Simulation summary

An O atom (neighbours In at 2.10 Å (which has 6 O), In at 2.15 Å (6 O), In at 2.18 Å (5 O), In at 2.45 Å (6 O); 2.57 Å from the defect) at interstitial H (charge -1; as H on metal; nearest metals In at 1.9 Å, In at 2.0 Å, In at 2.8 Å, In at 3.3 Å and In at 3.6 Å) in amorphous In2O3 was studied in r2SCAN (remark: not checked against measurements; a learned potential made the glass; usually not the lowest form at this charge; without the cell's charged background, about 0.2 eV higher per unit of positive charge; with the core hole its sign may differ), where its initial-state O 1s core-level shift (CLS) from the mean O binding energy in the defect-free film equals -0.66 eV and its initial-state chemical shift of the O 1s XPS binding energy from the same atom's defect-free value equals -0.55 eV.
An O atom (bonded to 1 In and 2 Ga; 2.55 Å from the defect) at an O vacancy holding one H (charge -1; as H on metal; the missing O was bonded to 3 Ga; nearest metals Ga at 1.7 Å, Ga at 1.7 Å, Ga at 1.7 Å, Ga at 3.5 Å and Ga at 3.7 Å) in amorphous In-Ga-Zn oxide (In:Ga:Zn = 1:4:1) was studied in r2SCAN (remark: not checked against measurements; a learned potential made the glass; metals trap two of the electrons, and in HSE06 such forms are almost never as stable as charge +1; without the cell's charged background, about 0.2 eV higher per unit of positive charge; with the core hole its sign may differ), where its initial-state O 1s core-level shift (CLS) from the mean O binding energy in the defect-free film equals -0.01 eV and its initial-state chemical shift of the O 1s XPS binding energy from the same atom's defect-free value equals 0.29 eV.
Within r2SCAN, an O atom (neighbours Zn at 1.92 Å (which has 4 O), Zn at 1.97 Å (4 O), In at 2.19 Å (5 O), In at 2.20 Å (6 O); 2.67 Å from the defect) at an O vacancy holding one H (charge +1; as H on metal; the missing O was bonded to 2 In and 2 Zn; nearest metals Zn at 2.0 Å, In at 2.1 Å, In at 2.4 Å, Zn at 2.5 Å and Zn at 3.5 Å) in amorphous In-Ga-Zn oxide (In:Ga:Zn = 2:1:3) (remark: not checked against measurements; a learned potential made the glass; without the cell's charged background, about 0.2 eV higher per unit of positive charge; with the core hole its sign may differ) is found to have an initial-state O 1s core-level shift (CLS) from the mean O binding energy in the defect-free film of 0.62 eV and an initial-state chemical shift of the O 1s XPS binding energy from the same atom's defect-free value of 0.55 eV.
Within r2SCAN, an O atom (bonded to 1 In and 2 Ga; 2.66 Å from the defect) at an O vacancy holding one H (charge -1; as H on metal; the missing O was bonded to 3 Ga; nearest metals Ga at 1.6 Å, Ga at 2.1 Å, Ga at 2.9 Å, In at 3.1 Å and In at 3.4 Å) in amorphous In-Ga-O with In:Ga = 1:2 (remark: not checked against measurements; a learned potential made the glass; metals trap two of the electrons, and in HSE06 such forms are almost never as stable as charge +1; includes a lasting rearrangement of the glass; without the cell's charged background, about 0.2 eV higher per unit of positive charge; with the core hole its sign may differ) is found to have an initial-state O 1s core-level shift (CLS) from the mean O binding energy in the defect-free film of 0.01 eV and an initial-state chemical shift of the O 1s XPS binding energy from the same atom's defect-free value of 0.00 eV.
An O atom (bonded to 3 In; 3.62 Å from the defect) at an O vacancy holding one H (charge -1; as H on metal; the missing O was bonded to 3 In and 1 Zn; nearest metals In at 1.7 Å, Zn at 1.7 Å, In at 2.1 Å, In at 2.5 Å and Ga at 3.6 Å) in InGaZnO4 (amorphous) was studied in r2SCAN (remark: not checked against measurements; a learned potential made the glass; it may ionize in a larger cell; metals trap two of the electrons, and in HSE06 such forms are almost never as stable as charge +1; without the cell's charged background, about 0.2 eV higher per unit of positive charge; with the core hole its sign may differ), where its initial-state O 1s core-level shift (CLS) from the mean O binding energy in the defect-free film equals -0.56 eV and its initial-state chemical shift of the O 1s XPS binding energy from the same atom's defect-free value equals -0.14 eV.
Within r2SCAN, an O atom (bonded to 3 Ga; 2.76 Å from the defect) at an O vacancy holding two H (charge 0; as two H on metals; the missing O was bonded to 3 Ga; nearest metals Ga at 1.9 Å, Ga at 2.2 Å, Ga at 2.6 Å, Ga at 2.7 Å and Ga at 2.9 Å) in amorphous Ga2O3 (remark: not checked against measurements; a learned potential made the glass; with the core hole its sign may differ) is found to have an initial-state O 1s core-level shift (CLS) from the mean O binding energy in the defect-free film of -0.16 eV and an initial-state chemical shift of the O 1s XPS binding energy from the same atom's defect-free value of 0.00 eV.
An O atom (bonded to 4 Zn; 3.09 Å from the defect) at interstitial H (charge -1; as H on metal; nearest metals Zn at 1.6 Å, Zn at 1.6 Å, Zn at 2.8 Å, Zn at 2.9 Å and Zn at 3.2 Å) in amorphous Ga-Zn oxide (Ga:Zn = 1:5) was studied in r2SCAN (remark: not checked against measurements; a learned potential made the glass; usually not the lowest form at this charge; includes a lasting rearrangement of the glass; without the cell's charged background, about 0.2 eV higher per unit of positive charge; with the core hole its sign may differ), where its initial-state O 1s core-level shift (CLS) from the mean O binding energy in the defect-free film equals 0.43 eV and its initial-state chemical shift of the O 1s XPS binding energy from the same atom's defect-free value equals 0.05 eV.
An O atom (bonded to 3 In and 1 Zn; 2.95 Å from the defect) at an O vacancy (charge +2; the missing O was bonded to 4 In; nearest metals In at 2.3 Å, In at 2.4 Å, In at 2.5 Å, In at 2.6 Å and Ga at 3.5 Å) in amorphous In-Ga-Zn oxide (In:Ga:Zn = 3:1:2) was studied in r2SCAN (remark: not checked against measurements; a learned potential made the glass; without the cell's charged background, about 0.2 eV higher per unit of positive charge; with the core hole its sign may differ), where its initial-state O 1s core-level shift (CLS) from the mean O binding energy in the defect-free film equals 0.61 eV and its initial-state chemical shift of the O 1s XPS binding energy from the same atom's defect-free value equals 0.52 eV.
Within r2SCAN, an O atom (bonded to 1 In and 3 Zn; 3.19 Å from the defect) at interstitial H (charge +1; as a hydroxyl; nearest metals Zn at 2.3 Å, Zn at 2.4 Å, Zn at 2.6 Å, Zn at 2.7 Å and Zn at 2.8 Å) in amorphous In-Zn-O with In:Zn = 1:5 (remark: not checked against measurements; a learned potential made the glass; includes a lasting rearrangement of the glass; without the cell's charged background, about 0.2 eV higher per unit of positive charge; with the core hole its sign may differ) is found to have an initial-state O 1s core-level shift (CLS) from the mean O binding energy in the defect-free film of -0.12 eV and an initial-state chemical shift of the O 1s XPS binding energy from the same atom's defect-free value of -0.18 eV.
Within r2SCAN, an O atom (bonded to 2 In, 1 Ga and 1 Zn; 3.25 Å from the defect) at an O vacancy holding two H (charge +2; as one H on metal and a hydroxyl; the missing O was bonded to 3 In and 1 Zn; nearest metals Zn at 1.9 Å, In at 2.1 Å, In at 2.2 Å, Ga at 3.7 Å and In at 3.8 Å) in a-InGaZnO (In:Ga:Zn = 2:1:2) (remark: not checked against measurements; a learned potential made the glass; without the cell's charged background, about 0.2 eV higher per unit of positive charge; with the core hole its sign may differ) is found to have an initial-state O 1s core-level shift (CLS) from the mean O binding energy in the defect-free film of 0.28 eV and an initial-state chemical shift of the O 1s XPS binding energy from the same atom's defect-free value of 0.76 eV.
An O atom (bonded to 3 In and 1 Ga; to 2 In and 1 Ga without the defect; 3.07 Å from the defect) at an O vacancy (charge 0; the missing O was bonded to 4 In; nearest metals In at 1.8 Å, In at 2.0 Å, In at 2.4 Å, In at 2.7 Å and In at 3.6 Å) in a-InGaZnO (In:Ga:Zn = 4:1:1) was studied in r2SCAN (remark: not checked against measurements; a learned potential made the glass; it may ionize in a larger cell; with the core hole its sign may differ), where its initial-state O 1s core-level shift (CLS) from the mean O binding energy in the defect-free film equals 0.24 eV and its initial-state chemical shift of the O 1s XPS binding energy from the same atom's defect-free value equals 0.08 eV.
An O atom (bonded to 1 In and 2 Zn; 3.68 Å from the defect) at interstitial H (charge -1; as a hydroxyl; nearest metals In at 2.4 Å, In at 2.5 Å, In at 2.6 Å, Zn at 2.6 Å and In at 2.9 Å) in amorphous In-Zn-O with In:Zn = 2:1 was studied in r2SCAN (remark: not checked against measurements; a learned potential made the glass; the structure isn't a minimum in HSE06; it may ionize in a larger cell; metals trap two of the electrons, and in HSE06 such forms are almost never as stable as charge +1; includes a lasting rearrangement of the glass; without the cell's charged background, about 0.2 eV higher per unit of positive charge; with the core hole its sign may differ), where its initial-state O 1s core-level shift (CLS) from the mean O binding energy in the defect-free film equals -0.21 eV and its initial-state chemical shift of the O 1s XPS binding energy from the same atom's defect-free value equals 0.06 eV.